DFT results

When a Ga atom (bonded to 4 O; 3.25 Å from the defect) at interstitial H (charge -1; as H on metal; nearest metals In at 1.8 Å, Ga at 2.7 Å, Zn at 2.9 Å, Ga at 2.9 Å and In at 2.9 Å) in amorphous InGaZnO4 (cooled at 3 K/ps) is calculated with DFT-r2SCAN (remark: not checked against measurements; a learned potential made the glass; usually not the lowest form at this charge; includes a lasting rearrangement of the glass; without the cell's charged background, about 0.2 eV higher per unit of positive charge; with the core hole its sign may differ), the initial-state contribution to the Ga 1s binding energy shift from the average over Ga atoms in the defect-free film is 0.29 eV and the change in the atom's initial-state Ga 1s binding energy on introducing the defect is 0.00 eV.